DFT results

Rb2PdF6 in Fm-3m; PBEsol, harmonic; lowest non-acoustic phonon frequency at Γ using the PBEsol functional (negative values denote imaginary modes) 56 1/cm; highest Γ-point phonon frequency without LO-TO splitting (PBEsol) 592 1/cm; lowest cell-doubling zone-boundary phonon frequency from PBEsol (imaginary frequencies given as negative) 34 1/cm; GGA-PBEsol frequency of the leading phonon instability (negative, 0 if absent) 0 1/cm; maximum phonon frequency (PBEsol) 620 1/cm; centroid of the PBEsol phonon density of states 236 1/cm
ordered Ga0.5Al1.5O3 in R3, temperature: 300; PET-MAD, anharmonic (SCPH), static frequency at 300 K, on a structure that the potential relaxed and DFT didn't; static frequency of the lowest-lying zone-centre optic mode at 300 K by SCPH with a machine-learning interatomic potential 220 1/cm